r²SCAN gives a (010)-oriented surface of Y₄N₂Te₂Se (C2/m) (Y₄N₂Te₂Se termination above Y₄N₂Te₂Se, from the bulk band edges) an electron affinity χ of 3.20 eV. HSE predicts that a (011)-oriented surface of NbCuK₂S₄ (Fddd) (K termination above S, from the bulk band edges) has an electron affinity χ of 1.86 eV. r²SCAN predicts that the (110) surface of AgGaSeS (Cc) (ending in S over Ga, from the bulk band edges) has an electron affinity χ of 4.83 eV. HSE gives a (210)-oriented surface of ordered Mg₀.₇₅Hg₀.₂₅S (P4̄3m) (half a plane of Mg termination above S, from the bulk band edges) an electron affinity χ of 3.83 eV.